DFT results

We ran r2SCAN meta-GGA on the a-HfSiO4–largely disordered Zn3Al interface, with 7 interfacial O atoms per nm² (remark: a learned potential made the glass) and found that its work function Φ of the detached electrode is 4.718 eV.
When Zr2Ga on GaN(10-10) is calculated with r2SCAN with HSE06 band edges (remark: this method failed its lab check), the electron Schottky barrier is 0.93 eV and the hole Schottky barrier is 2.22 eV.
When amorphous SiO2/largely crystalline HfO2 with an oxide layer of 75% Nb and 25% Ta is calculated with r2SCAN with HSE06's opening (remark: a learned potential made the glass), the theoretical slab band gap is 4.133 eV.
When Fm-3m Ni(100) on P-31m BaSb2O6(10-12) is calculated with r2SCAN+rVV10 with HSE06 band edges (remark: this method failed a lab check: a barrier's change between two metals on one substrate), the electron Schottky barrier is 0.82 eV and the hole Schottky barrier is 4.04 eV.
We ran r2SCAN+rVV10 on the interface between Ag (111) and β-YF3-structured YF3 (111) (remark: this method failed a lab check: a work of adhesion's change between two substrates) and found that its interface separation energy is 0.46 J/m^2, its work of adhesion Wad (at most 2γ_metal) is 0.46 J/m^2 and its equilibrium contact angle is 129 degrees.
We ran r2SCAN+rVV10 on tetragonal ThOS (001) on top of tetragonal CdZnTe2 (001) [zincblende (100)] and found that its work of separation per unit area is 0.35 J/m^2, its shortest distance across the interface is 2.44 Å and its interface dipole is -0.29 eV.
When the 4H-SiC/a-Zr0.8Al0.2O1.9 interface is calculated with r2SCAN meta-GGA (remark: a learned potential made the glass), the insulator mass density ρ is 4.822 g/cm^3 and the high-frequency dielectric constant of the insulator is 4.134.
We ran r2SCAN+rVV10 on cubic ZrO2 (111) on top of InSe (0001) [P-6m2] and found that its work of separation per unit area is 0.26 J/m^2, its shortest distance across the interface is 3.22 Å and its interface dipole is 0.01 eV.
We ran r2SCAN+rVV10 on tetragonal CoPt (001) on top of tetragonal BaSe3 (001) and found that its shortest distance across the interface is 2.31 Å and its interface dipole is -0.25 eV.
We ran r2SCAN+rVV10 on the WSSe monolayer (Se side down)/Ru (10-10) interface and found that its ideal work of separation (unrelaxed) is 1.281 J/m^2, its height of the monolayer above the substrate surface is 2.344 Å, its contact work function is 4.850 eV and its shift of the vacuum level caused by the 2D overlayer is 0.114 eV.
When F-43m GaAs(110) on P42/mnm MnF2(100) is calculated with r2SCAN+rVV10, the work of separation per unit area is 0.45 J/m^2, the shortest distance across the interface is 1.96 Å and the interface dipole is -0.17 eV.
We ran r2SCAN+rVV10 on hexagonal Hf (0001) on top of hexagonal Na3Sb (0001) and found that its shortest distance across the interface is 2.93 Å and its interface dipole is 2.69 eV.